Computed values

Within GGA-PBEsol, CrHgO2 [R-3m] is found to have a magnetic moment per atom of 0.58 μ_B/atom.